First-principles data

PBEsol predicts that double perovskite Cs2NaErCl6 (remark: doubtful: the cells may be in different spin or electronic states, so their differences needn't come from the stated change) has a density of states within about 0.4 eV of the Fermi level of 0.568 states/eV per atom.

PBEsol predicts that Sc7Sn2Te2 (space group Imm2) has a volume of 23.4 Å³/atom.

mBEEF gives tetragonal NbIn (space group I4/mmm) a density of states within about 0.4 eV of the Fermi level of 0.618 states/eV per atom.

r2SCAN gives the hexagonal MoRuGe (11-20) surface (space group P-6m2) (8.4 Å film) a work function of 4.64 eV.